When a W atom (in F5W; bonded to 5 F, and to O of the surface) of the adsorbed product of the step O-H* + WF6 → O-WF5* + HF on germanium (100) surface (2×1) whose dimers each carry one hydrogen atom and one OH group, with all the groups on the same side of the row (coverage 0.78 per nm²) is calculated with r²SCAN ΔSCF on r²SCAN+rVV10 geometries (remark: not checked against measurements; the product may have lower forms; less sure for a transition metal in a compound), the initial-state contribution to the W 4f7/2 core-level shift relative to W bonded to 6 F in gas-phase WF₆ is -1.67 eV.